DFT results

Within GGA-PBEsol, the band of the O-H stretch of weakly hydrogen-bonded OH bonded to Si (the higher in wavenumber of 2 such; 2 modes per cell) at the reacting site before the step O-SiMe3* + HfCl4 → O-HfCl3* + SiMe3Cl (earlier: SiMe3(NMe2) binds at O-H and loses NMe2 as HNMe2) on SiO2(101) (α-cristobalite, 4.9 single silanols/nm²) (simulation cell of 1.6 nm²) (remark: such values missed their lab check in r2SCAN+rVV10) is found to have an ω_harm (intensity-weighted mean) of 3574 cm^-1.